Simulation summary

## Mo5V3 (P4/mmm, #123), -1.5% equibiaxial strain in (001)
PBEsol results
atomic volume: 14.1 Å3/atom